bare (1̄11)-oriented monoclinic HfO₂ surface, recoil ejection of O from the surface, kick 25° from the outward normal at a random open azimuth to the O atom, which has 2 O-Hf bonds to the surface and is outermost, 1.31 nm² cell at 0 K by r²SCAN molecular dynamics (remark: not checked against measurements) -> estimated kinetic energy remaining in the outward motion of O once free of the surface, given a recoil of 11.14 eV 0.21 eV, estimated kinetic energy remaining in the outward motion of O once free of the surface, given a recoil of 11.89 eV 0.84 eV, estimated kinetic energy remaining in the outward motion of O once free of the surface, given a recoil of 15.55 eV 3.82 eV